Ca1 Mg3 [P6_3/mmc] by r2SCAN -> absolute value of eQV_zz/h at the magnesium nucleus 2.39 MHz, Mg NQR frequency ν_NQR (highest line) 0.707 MHz
Ba2 O1 S1 [R-3m] by r2SCAN+rVV10 -> absolute value of eQV_zz/h at the oxygen nucleus 0.046 MHz, O NQR frequency ν_NQR (highest line) 0.014 MHz, principal component of the electric field gradient at the sulfur site 1.05 ×10²¹ V/m², EFG asymmetry parameter η at the S site 0.00, absolute value of eQV_zz/h at the sulfur nucleus 1.76 MHz, S NQR frequency ν_NQR (highest line) 0.880 MHz